Calculated properties

r²SCANh run on Zn3Al2S6 in R3, rhombohedral finished: magnetic moment = 0.00 μB/atom
r²SCAN+U run on BeCo2O4 in Fd-3m, cubic finished: magnetic moment = 0.00 μB/atom
r2SCAN run on FeRhO2(OH)2 in P21/c, monoclinic finished: magnetic moment = 0.00 μB/atom
r²SCAN+U run on Na2CuFeF6 in Fm-3m finished: magnetic moment = 0.00 μB/atom